Calculated properties

Formula; Case; Method; Remark; net Si loading per cycle at T = 300 °C [atoms/nm²]; net Ti loading per cycle at T = 300 °C [atoms/nm²]; net Si loading per cycle at T = 400 °C [atoms/nm²]; net Ti loading per cycle at T = 400 °C [atoms/nm²]
thermal ALD of TiSi2 on Si-terminated C49-TiSi2(021) (axes a < c < b) from Ti(N(CH3)2)3Cp, then SiH2I2; doses: 10 Pa for 2 s then 100 Pa for 10 s, with 5 s purges; a mean-field microkinetic model on rev-vdW-DF2 (worse than guessing on published processes); "this model missed its lab check; the model has no sink for the precursor's carbon, so any that stays limits growth; some by-products' volatility is assumed; no growth of TiSi2, with solid SiC favoured; that may be false, as this functional puts deposition too far uphill"; 0.00; 0.00; 0.00; 0.00